Calculated properties

With WC, we obtain for Bi$_{2}$NaO$_{6}$Sc in #146 (remark: doubtful: it includes the strain energy of another functional's geometry) a ΔH$_{f}$ of -1.80 eV atom⁻¹.
Calculations on YMn3Ga4O12 in Im-3 with DFT-r2SCAN (remark: not the ground state) yield a ΔH$_{f}$ of -2.29 eV atom⁻¹.
Calculations on Co$_{5}$Ni$_{6}$Pt$_{2}$Rh$_{3}$ in #5 with DFT-r2SCAN yield a ΔH$_{f}$ of -0.02 eV atom⁻¹.
With DFT-r2SCAN, we obtain for GeO$_{2}$ in #12 a ΔH$_{f}$ of -1.77 eV atom⁻¹. When GeO2 (phase not stated) is measured, the formation enthalpy is -138.7 kcal/mol (crystalline).
With PET-OMat-S (machine-learned potential), we obtain for AlCNSi in #156 a ΔH$_{f}$ of -0.82 eV atom⁻¹.
Calculations on AsMnO$_{8}$Y$_{2}$ in #119 with r²SCAN+rVV10 (remark: doubtful: it includes the strain energy of another functional's geometry) yield a ΔH$_{f}$ of -2.69 eV atom⁻¹.
Calculations on BiSbSeTe$_{2}$ in #8 with vdW-DF (remark: doubtful: it includes the strain energy of another functional's geometry) yield a ΔH$_{f}$ of -0.20 eV atom⁻¹.
With DFT-PBEsol, we obtain for MnNi$_{2}$Sc$_{3}$ in #123 a ΔH$_{f}$ of -0.29 eV atom⁻¹.
With r²SCAN+rVV10, we obtain for Cr$_{2}$Mn$_{3}$V in #123 (remark: doubtful: a missing or small moment may come from starting with too little spin, or none) a ΔH$_{f}$ of 0.16 eV atom⁻¹.
With MACE-MPA-0 (machine-learned potential), we obtain for NiSi$_{3}$Zr$_{3}$ in #12 a ΔH$_{f}$ of -0.94 eV atom⁻¹.
With PET-MAD-S 1.6 (machine-learned potential), we obtain for AsN$_{7}$Pd$_{4}$ in #146 a ΔH$_{f}$ of 0.38 eV atom⁻¹.
With DFT-PBEsol, we obtain for In$_{5}$Ir in #140 a ΔH$_{f}$ of -0.11 eV atom⁻¹.
Calculations on Hf$_{2}$In$_{3}$Ti$_{4}$ in #12 with DFT-r2SCAN yield a ΔH$_{f}$ of -0.19 eV atom⁻¹.
Calculations on AgAl$_{6}$ in #139 with DFT-HSE06 (remark: doubtful: it includes the strain energy of another functional's geometry) yield a ΔH$_{f}$ of 0.00 eV atom⁻¹.
Calculations on AlGe$_{4}$In$_{3}$O$_{14}$ in #166 with DFT-r2SCAN yield a ΔH$_{f}$ of -1.96 eV atom⁻¹.
Calculations on AlPd$_{3}$ in #140 with r²SCAN+SOC (remark: doubtful: it includes the strain energy of another functional's geometry) yield a ΔH$_{f}$ of -0.64 eV atom⁻¹.
Calculations on Ir$_{2}$NpSi$_{2}$ in #129 with DFT-r2SCAN (remark: not the ground state; doubtful: it includes the strain energy of another functional's geometry) yield a ΔH$_{f}$ of -0.98 eV atom⁻¹.
With DFT-r2SCAN, we obtain for AuInTe$_{3}$Zr in #11 (remark: doubtful: it includes the strain energy of another functional's geometry) a ΔH$_{f}$ of -0.59 eV atom⁻¹.
With AM05, we obtain for Co$_{8}$Ni$_{3}$Rh$_{5}$ in #156 (remark: doubtful: it includes the strain energy of another functional's geometry) a ΔH$_{f}$ of 0.08 eV atom⁻¹.
Calculations on Co$_{2}$Ni$_{3}$Si$_{10}$ in #139 with DFT-PBEsol yield a ΔH$_{f}$ of -0.54 eV atom⁻¹.
Calculations on B$_{4}$La$_{3}$ in #71 with DFT-PBEsol yield a ΔH$_{f}$ of -0.31 eV atom⁻¹.
Calculations on NbPt6Ni2 in C2/m with MACE-MPA-0 (machine-learned potential) yield a ΔH$_{f}$ of -0.33 eV atom⁻¹.
With DFT-r2SCAN, we obtain for Y5AgSe4 in C2/m a ΔH$_{f}$ of -1.69 eV atom⁻¹.
Calculations on Br$_{6}$Cs$_{2}$U in #225 with MACE-MPA-0 (machine-learned potential) yield a ΔH$_{f}$ of -1.79 eV atom⁻¹.